In$_4$Te$_3$ (space group R-3m), substitutional As on the In site ($\mathrm{As_{In}}$) (next to 6 Te), 1 out of 16; DFT-r2SCAN; cell parameter a: 4.377 Å; c-axis length: 38.90 Å; mean distance between the dopant and its 6 nearest neighbours: 3.129 Å; ΔV/V (per-atom volumes): 0.146 %
Ga3Al2P3As2 (space group Cm), Se substituting for As (next to 3 Al and 1 Ga), 1 in 6; DFT-PBE; cell parameter a: 13.19 Å; lattice parameter b: 3.962 Å; c-axis length: 9.702 Å; mean distance between the dopant and its 4 nearest neighbours: 2.562 Å; ΔV/V (per-atom volumes): 0.432 %